crystal	symmetry	system	theory	result
SnNiMn	P6$_{3}$/mmc, hexagonal	-	DFT (PBEsol)	average DOS within approximately ±0.2 eV of the Fermi level 0.695 states/eV per atom; spin polarization near the Fermi level -35.22 %; largest local spin magnetic moment μ$_{spin}$ 3.127 μ_B; magneto-crystalline anisotropy energy per atom (positive values indicate an easy axis) 0.040 meV atom⁻¹; magnetocrystalline anisotropy energy density (positive for an easy axis) 0.440 MJ/m³; orbital moment of the most magnetic element 0.012 μ_B
BiPbCa$_{2}$O$_{6}$	R3, rhombohedral	-	MVS	average DOS within approximately ±0.2 eV of the Fermi level 0.188 states/eV per atom
NiTa$_{3}$W$_{2}$	P4/mmm, tetragonal	-	optB88-vdW	average DOS within approximately ±0.2 eV of the Fermi level 0.954 states/eV per atom
Ga$_{2}$Mo$_{2}$C	P6$_{3}$/mmc, hexagonal	-0.8% [0001] uniaxial strain	DFT-LDA	average DOS within approximately ±0.2 eV of the Fermi level 0.424 states/eV per atom